Computed values

Formula & Space group & Case & Method & Remark & Result \\
\hline
zinc-blende-type ZnO alloyed with Sc, with cation-site fractions of 4.17% Sc and 2.08% compensating vacancies & - & cell and ions relaxed to zero stress, single Zn45Sc2O48 SQS cell & DFT (r2SCAN) & - & a-axis lattice constant 4.565 Å \\
an O vacancy near the interface of amorphous SiO2 on amorphous InGaZnO4 (model 2) & - & 0.5 Å into the amorphous SiO2 from interface 2, at a site bonded to 1 Si + 2 Zn, Fermi level at the VBM of amorphous InGaZnO4, against O2 molecules & HISS & one site in one model; not checked against measurements & E_form(q = +1) 2.32 eV \\
bare buckled-dimer Ge(100), p(2×2) cell, following chlorine adsorption to 1.6 × 10¹⁴ cm⁻² & - & reaction 1/2 Cl2(g) → Cl(surface), 1.28 nm² surface cell & r²SCAN+rVV10 & this method missed its lab check on metals & average reaction energy from zero to this coverage -2.27 eV \\
amorphous indium gallium zinc oxide with an atomic ratio of In:Ga:Zn = 3:1:1 & - & Zn atom (bonded to 4 O; 3.74 Å from the defect) at interstitial H (charge -1; as a hydroxyl; nearest metals In at 2.6 Å, In at 2.6 Å, In at 3.2 Å, Ga at 3.3 Å and Zn at 3.7 Å) & DFT (r2SCAN) & not checked against measurements; a learned potential made the glass; metals trap two of the electrons, and in HSE06 such forms are almost never as stable as charge +1; without the cell's charged background, about 0.2 eV higher per unit of positive charge; with the core hole its sign may differ & initial-state Zn 1s core-level binding energy shift relative to the Zn average in the defect-free film -0.37 eV; Zn 1s binding energy shift without final-state effects, relative to the same atom in the absence of the defect 0.07 eV \\
beta-silicon nitride & - & native N interstitial, charge -3, atom: Si with 4 N at 1.64 to 1.77 Å, 5.2 Å from the defect & r²SCAN ΔSCF & such values missed their lab check; the frozen core may make Si's shifts 10 to 20% too large & Si 2p core-electron binding energy shift (ΔCEBE) relative to the pristine lattice -1.81 eV; Si 2p BE shift due to initial-state effects, relative to the perfect lattice -1.77 eV; final-state term of the Si 2p CLS (referenced to the defect-free bulk) -0.04 eV \\
pair of neutral Li and Mg atoms in vacuum & - & lowest of the calculated electronic states & scalar-relativistic r²SCAN & - & energy of the next electron configuration found above the lowest at 0.3 Å separation 0.92 eV; energy of the next electron configuration found above the lowest at 0.35 Å separation 0.52 eV; energy of the next electron configuration found above the lowest at 0.4 Å separation 0.33 eV; energy of the next electron configuration found above the lowest at 0.45 Å separation 0.82 eV; energy of the next electron configuration found above the lowest at 0.5 Å separation 0.59 eV; energy of the next electron configuration found above the lowest at 0.6 Å separation 0.64 eV \\
second transition state in the aqueous cleavage of the Si-N bond of Si(OH)3-N(SiH3)2 (a cluster model of silicon nitride) by acid hydrolysis with H3O⁺ & - & 3 further explicit waters, etchant at 1 mol/L, associative path; at this point: Si-N breaks and H transfer & ωB97M-V/SMD//B3LYP-D4 & - & Wiberg bond order between the central Si and the leaving N 0.21; IAO charge on the central Si atom 1.90 e; IAO charge q(N) of the leaving atom -1.13 e \\
RuAl (ruthenium aluminide) & No. 221 & substitutional Mg on the Ru sublattice at an anti-phase boundary on (112), shift vector 1/2[11-1], laterally offset from the ideal fault structure & DFT (r2SCAN) & not checked against measurements & ΔE_seg (site adjacent to the fault plane, nearest position, negative = segregation favored) -0.342 eV \\